## C_Co in CoSi(100) (Co/Si-terminated, site depth 3.0 Å), C relaxes off the site
r2SCAN+rVV10 on rescaled rev-vdW-DF2 geometries results
remark: the same calculation in rev-vdW-DF2 missed its lab check on pure metals; the slab may have a lower magnetic state; metastable, as the impurity lies lower away from the site; reference state: run without spin, though it may be magnetic
solute segregation energy (zero at the corresponding site 4.3 Å deep, negative where this site is more stable): -1.20 eV

## cubic ZnSe (F4̄3m, cubic), substitutional Sc solute on the Zn site at a coherent (111) twin boundary, a rotation twin, charge +1
DFT (r2SCAN) results
remark: not checked against measurements
dopant segregation energy at the site closest to the fault plane, taken from the side of the polar fault with the lower dopant energy, negative values meaning segregation is favored: -0.020 eV
minimum segregation energy over sites near the planar fault, for the side of the polar fault on which the defect has the lower energy, negative if bound to the fault: -0.039 eV

## single P-for-Ta substitution 0.6 Å deep in the N-terminated ε-TaN(101̄1) slab, P relaxes off the site
BEEF-vdW on rescaled rev-vdW-DF2 geometries results
remark: the same calculation in rev-vdW-DF2 missed its lab check on pure metals; reference state: metastable, as a structure with a displaced host atom lies lower
solute segregation energy (zero at the corresponding site 3.7 Å deep, negative where this site is more stable): -4.51 eV

## cubic Pt (Fm3̄m, cubic), substitutional Ag on the Pt site at the maximum of the generalized stacking fault energy (GSFE) curve for 1/6[112̄] slip on the (111) plane
DFT (r2SCAN) results
remark: not checked against measurements
segregation energy at the site closest to the fault plane (negative = bound): -0.063 eV
change in fault energy per 1% of sites, estimated for a dilute random solid solution: -4.6 mJ/m²

## cubic C (Fd3̄m, cubic), boron replacing carbon at the intrinsic stacking fault on the (111) plane, charge -1
HSE06 on r2SCAN geometries (VASP) results
remark: not checked against measurements
segregation energy at the site closest to the fault plane (negative = bound): -0.105 eV

## cubic Cu (Fm3̄m, cubic), substitutional Ge on the Cu site at the maximum of the generalized stacking fault energy (GSFE) curve for 1/2[11̄0] slip on the (110) plane
RPBE on r2SCAN geometries results
remark: not checked against measurements
segregation energy at the site closest to the fault plane (negative = bound): -0.218 eV

## cubic NiAl (Pm3̄m, cubic), niobium on an aluminum site at an antiphase domain boundary lying on (110), with a shift of 1/2[1-11], after sliding sideways from the ideal structure
RPBE on r2SCAN geometries results
remark: not checked against measurements
segregation energy at the site closest to the fault plane (negative = bound): -0.234 eV

## cubic Ir (Fm3̄m, cubic), platinum replacing iridium at the intrinsic stacking fault on the (111) plane
DFT (r2SCAN) results
remark: not checked against measurements
segregation energy at the site closest to the fault plane (negative = bound): -0.039 eV

## hexagonal Ru (P6₃/mmc, hexagonal), substitutional Mo on the Ru site at the maximum of the generalized stacking fault energy (GSFE) curve for 1/3[1̄21̄0] slip on the (101̄0) plane
PBEsol on r2SCAN geometries results
remark: not checked against measurements; the reference site may not be converged
segregation energy at the site closest to the fault plane (negative = bound): -0.252 eV

## GaSb (F-43m), interstitial Cu at the antiphase boundary on (110), charge +1
PBEsol on rescaled r2SCAN geometries (VASP) results
remark: not checked against measurements
ΔE_seg, most favourable site in the fault, negative values favouring segregation: -0.060 eV

## Ag (Fm-3m), Re on Ag's site at the intrinsic stacking fault on (111)
DFT (r2SCAN) results
remark: not checked against measurements
segregation energy at the site closest to the fault plane (negative = bound): 0.065 eV
minimum segregation energy among sites near the fault, negative if attractive: 0.004 eV

## hexagonal SiC (P6₃mc, hexagonal), substitutional P on the C site at the (4,2) single Shockley stacking fault on the (0001) plane, 6H polytype, Zhdanov numbers counted towards the Si face, charge +1
PBEsol on r2SCAN geometries results
remark: not checked against measurements
dopant segregation energy at the site closest to the fault plane, taken from the side of the polar fault with the lower dopant energy, negative values meaning segregation is favored: 0.077 eV
minimum segregation energy over sites near the planar fault, for the side of the polar fault on which the defect has the lower energy, negative if bound to the fault: -0.029 eV

## CdSe (P63mc), Co on Cd's site at the I2 stacking fault on (0001), charge 0
PBEsol on r2SCAN geometries results
remark: not checked against measurements
segregation energy at the site closest to the fault plane (negative = bound): -0.023 eV

## orthorhombic TiSi₂ (Fddd, orthorhombic), tin on the silicon sublattice at the (001) stacking fault, with a shift of 1/4[110], axes b < a < c
DFT (r2SCAN) results
remark: not checked against measurements
segregation energy at the site closest to the fault plane (negative = bound): -0.107 eV

## tetragonal WSi₂ (I4/mmm, tetragonal), zirconium on the tungsten sublattice at the (110) stacking fault, with a shift of 1/4[1-11]
PBEsol on r2SCAN geometries results
remark: not checked against measurements
segregation energy at the site closest to the fault plane (negative = bound): -0.229 eV
minimum segregation energy among sites near the fault, negative if attractive: -0.280 eV

## cubic TiN (Fm3̄m, cubic), Si substituting for N at the cation-centred (111) coherent twin boundary
PBEsol on r2SCAN geometries results
remark: not checked against measurements
segregation energy at the site closest to the fault plane (negative = bound): -0.646 eV

## cubic GaP (F4̄3m, cubic), substitutional Al solute on the Ga site at a coherent (111) twin boundary, a rotation twin, charge 0
PBEsol on rescaled r2SCAN geometries (VASP) results
remark: not checked against measurements
segregation energy at the site closest to the fault plane (negative = bound): 0.001 eV
minimum segregation energy among sites near the fault, negative if attractive: -0.009 eV

## substitutional Cl at the Ti site 0.2 Å below the Si/Ti-terminated Ti₅Si₃(0001) surface, Cl relaxes off the site
rev-vdW-DF2 results
remark: this method missed its lab check on pure metals; reference state: not fully relaxed
solute segregation energy (zero at the corresponding site 5.1 Å deep, negative where this site is more stable): -2.42 eV

## hexagonal Re (P6₃/mmc, hexagonal), Ni replacing Re at the I2 fault, (0001) plane,
DFT (r2SCAN) results
remark: not checked against measurements
segregation energy at the site closest to the fault plane (negative = bound): 0.155 eV
minimum segregation energy among sites near the fault, negative if attractive: 0.021 eV

## cubic RuAl (Pm3̄m, cubic), Fe occupying the Al site at the (110) glide plane, sheared to the top of the [001] slip barrier,
DFT (r2SCAN) results
remark: not checked against measurements; this method probably overstates the magnetism; the straight path's top, though a path that relaxes sideways is lower
segregation energy at the site closest to the fault plane (negative = bound): 0.569 eV
minimum segregation energy among sites near the fault, negative if attractive: 0.021 eV

## hexagonal GaN (P6₃mc, hexagonal), zinc at a substitutional gallium site at the extrinsic stacking fault on the (0001) plane, charge -1
HSE06 on r2SCAN geometries results
remark: not checked against measurements
dopant segregation energy at the site closest to the fault plane, taken from the side of the polar fault with the lower dopant energy, negative values meaning segregation is favored: 0.183 eV
minimum segregation energy over sites near the planar fault, for the side of the polar fault on which the defect has the lower energy, negative if bound to the fault: -0.001 eV

## Ni substituting for one Pd atom at a depth of 1.9 Å in Pd(100)
r2SCAN+rVV10 on rescaled rev-vdW-DF2 geometries results
remark: the same calculation in rev-vdW-DF2 missed its lab check on pure metals; reference state: magnetic, but relaxed without spin
solute segregation energy (zero at the corresponding site 3.9 Å deep, negative where this site is more stable): 0.05 eV

## hexagonal ZnO (P6₃mc, hexagonal), In_Zn at the (0001) I1 stacking fault, charge +1
PBEsol on r2SCAN geometries results
remark: not checked against measurements
dopant segregation energy at the site closest to the fault plane, taken from the side of the polar fault with the lower dopant energy, negative values meaning segregation is favored: 0.017 eV
minimum segregation energy over sites near the planar fault, for the side of the polar fault on which the defect has the lower energy, negative if bound to the fault: 0.004 eV

## cubic AlP (F4̄3m, cubic), nitrogen replacing phosphorus at the intrinsic stacking fault on the (111) plane, charge 0
r2SCAN (VASP) results
remark: not checked against measurements
segregation energy at the site closest to the fault plane (negative = bound): 0.002 eV
minimum segregation energy among sites near the fault, negative if attractive: -0.011 eV
change in the fault energy per 1% of sites (of the P sites, estimated for a dilute random solution): -0.9 mJ/m²

## Mg in place of one Ni atom in the top plane of the Ni-terminated δ-Ni2Si(100) surface, axes b < a < c
RPBE on rescaled rev-vdW-DF2 geometries results
remark: the same calculation in rev-vdW-DF2 missed its lab check on pure metals; run without spin, though it may be magnetic
solute segregation energy (zero at the corresponding site 4.4 Å deep, negative where this site is more stable): -1.19 eV

## Au (Fm-3m), Se on Au's site at the top of the slip by 1/6[11-2] on (111)
PBEsol on r2SCAN geometries results
remark: not checked against measurements
segregation energy at the site closest to the fault plane (negative = bound): -0.056 eV

## cubic GaAs (F4̄3m, cubic), thallium replacing gallium at the intrinsic stacking fault on the (111) plane, charge 0
r2SCAN (VASP) results
remark: not checked against measurements
segregation energy at the site closest to the fault plane (negative = bound): -0.038 eV

## Rh (Fm-3m), Ru on Rh's site at the coherent twin boundary on (111)
RPBE on r2SCAN geometries results
remark: not checked against measurements
segregation energy at the site closest to the fault plane (negative = bound): -0.027 eV

## cubic Mo (Im3̄m, cubic), substitutional Sc on the Mo site at the maximum of the generalized stacking fault energy (GSFE) curve for 1/2[111̄] slip on the (112) plane
DFT (r2SCAN) results
remark: not checked against measurements; the reference site may not be converged
segregation energy at the site closest to the fault plane (negative = bound): -0.315 eV

## cubic BAs (F4̄3m, cubic), substitutional Sn solute on the B site at a coherent (111) twin boundary, a rotation twin, charge +1
PBEsol on rescaled r2SCAN geometries (VASP) results
remark: not checked against measurements; uncertain by about 0.005 eV from the potential step across the fault
dopant segregation energy at the site closest to the fault plane, taken from the side of the polar fault with the lower dopant energy, negative values meaning segregation is favored: -0.129 eV

## Al3Sc (Pm-3m), Sc vacancy at the antiphase boundary on (111), with a shift of 1/2[1-10]
PBEsol on rescaled r2SCAN geometries (VASP) results
remark: not checked against measurements
segregation energy at the site closest to the fault plane (negative = bound): 0.028 eV

## hexagonal TaSi₂ (P6₂22, hexagonal), Ta-site V at a (0001) planar stacking fault (SF), with a shift of 1/6[2-1-10]
PBEsol on r2SCAN geometries results
remark: not checked against measurements
segregation energy at the site closest to the fault plane (negative = bound): 0.168 eV
minimum segregation energy among sites near the fault, negative if attractive: 0.025 eV